Computed values

crystal  symmetry  system  theory  remark  result
1T-SnSe2  P-3m1  W substituting for Sn, 1 in 9  HSE06  doubtful: it includes the strain energy of another functional's geometry  substitutional energy 1.26 eV
Pd₇SnP₂Te₂  No. 139  Cl replacing Te, site fraction 1/4  AM05  doubtful: the average over energy may be far from the value at the Fermi level itself, and can even change the other way  electronic density of states near the Fermi level (within about 0.4 eV) 0.401 states/eV per atom
Ga2Se2S3  Cm  -  rev-vdW-DF2  doubtful: it includes the strain energy of another functional's geometry  energy relative to the composition-weighted average of Ga₂Se₅ and Ga₂S₅ in their I4/m forms -45.59 meV per atom
CsAgBr₂Cl  No. 139  neutral Cl vacancy defect, 30-atom cell, chemical potentials of the pure elements  optPBE-vdW  doubtful  defect formation enthalpy ΔHf 1.12 eV